Task: estimate the DFT-LDA result for As substituting for Si (site 4 of 5) in Si4C (C2) (1 in 32) (remark: doubtful: it includes the strain energy of another functional's geometry).
Answer: ΔE_sub 1.44 eV

Task: estimate the SevenNet-0 (machine-learned potential) result for a S(N) center (site 2 of 4) in HfZr4CN4 (I4mm) (1 in 20).
Answer: ΔE_sub 1.51 eV

Q: What does DFT (PBEsol) give for Pb substituting for Ag in Cs2AgNbS4 (P-1) (1 in 4)?
A: The ΔE_sub is 1.44 eV.

Q: What does DFT-LDA give for a S(Se) center (site 3 of 3) in WSe6ICl6 (P-1) (1 in 12) (remark: doubtful: it includes the strain energy of another functional's geometry)?
A: The ΔE_sub is -0.22 eV.

Task: estimate the DFT (r2SCAN) result for a F(O) center (site 2 of 3) in Sr3Cu2O5 (Immm) (1 in 25).
Answer: ΔE_sub -1.79 eV

Q: What does SCAN+rVV10 give for a Sb(Ti) center in titanium(IV) sulfide (I4_1/amd) (1 in 8)?
A: The ΔE_sub is 4.24 eV.

Q: What does DFT (PBEsol) give for an Au(Pt) center in Hf6PtSn (Pm-3) (1 in 4)?
A: The ΔE_sub is 0.76 eV.

Q: What does r2SCAN+rVV10 give for In substituting for Hg in MgHgTe2 (Pmn21) (1 in 8)?
A: The ΔE_sub is 0.24 eV.

Task: estimate the DFT (r2SCAN) result for V substituting for Sc in NiAs-type ScTe (P63/mmc) (1 in 24).
Answer: ΔE_sub 1.72 eV

Q: What does hybrid DFT (HSE06) give for an In(Sn) center (next to 3 Mg and 6 Yb) in YbMgSn (P31m) (1 in 9) (remark: doubtful: it includes the strain energy of another functional's geometry)?
A: The ΔE_sub is 0.94 eV.

Q: What does MS1 give for a Si(As) center in Cu2HfAs2 (P-3m1) (1 in 18) (remark: doubtful: it includes the strain energy of another functional's geometry)?
A: The ΔE_sub is 0.58 eV.

Q: What does hybrid DFT (HSE06) give for a Ca(Mg) center (next to 2 Ag, 6 Au and 6 Mg) in Mg3Au2Ag2 (C2/m) (1 in 12)?
A: The ΔE_sub is 0.23 eV.

Q: What does MACE-MPA-0 (machine-learned potential) give for a W(Hf) center in HfTi5N5 (C2/m) (1 in 4)?
A: The ΔE_sub is 2.74 eV.

Q: What does DFT-LDA give for a Zr(Ti) center in TiSn3S2Se6 (P3m1) (1 in 4) (remark: doubtful: it includes the strain energy of another functional's geometry)?
A: The ΔE_sub is -0.92 eV.

Task: estimate the hybrid DFT (HSE06) result for Pb substituting for Pt (site 2 of 2) in Pt2Cu4Al9 (R3) (1 in 4).
Answer: ΔE_sub 6.15 eV

Task: estimate the DFT (r2SCAN) result for a Nb(Mo) center in Ti3MoRuCo (P4mm) (1 in 4).
Answer: ΔE_sub 0.43 eV

Task: estimate the r2SCAN+SOC result for Si substituting for P in Tl3PO4 (P63) (1 in 4).
Answer: ΔE_sub 0.96 eV

Task: estimate the r2SCAN+rVV10 result for a Cu(Si) center in cadmium silicon phosphide chalcopyrite (1 in 10) (remark: doubtful).
Answer: ΔE_sub 2.55 eV

Q: What does AM05 give for a Na(Ge) center in half-Heusler TiPtGe (F-43m) (1 in 8) (remark: doubtful: it includes the strain energy of another functional's geometry)?
A: The ΔE_sub is 4.09 eV.

Q: What does rev-vdW-DF2 give for an As(Ti) center in B2 TiRu (Pm-3m) (1 in 16) (remark: doubtful: it includes the strain energy of another functional's geometry)?
A: The ΔE_sub is 0.91 eV.

Q: What does r2SCAN+D3(BJ)-ATM give for a Zn(In) center (site 2 of 2) in Sc12ZrIn3 (P4/mmm) (1 in 6) (remark: doubtful: it includes the strain energy of another functional's geometry)?
A: The ΔE_sub is 1.01 eV.

Task: estimate the DFT (r2SCAN) result for a Rh(V) center in gurimite (barium orthovanadate) (1 in 4).
Answer: ΔE_sub 9.03 eV

Task: estimate the DFT (PBEsol) result for Bi substituting for Mn in tau-MnAl (P4/mmm) (1 in 16).
Answer: ΔE_sub 3.41 eV

Q: What does DFT-LDA give for a Ni(Ti) center in D019 trititanium aluminide (1 in 18) (remark: doubtful: it includes the strain energy of another functional's geometry)?
A: The ΔE_sub is 0.35 eV.